With revPBE+D3(BJ), we obtain for InSbTe3 (space group R3m) (remark: doubtful: it includes the strain energy of another functional's geometry) a ΔHf of -0.18 eV/atom.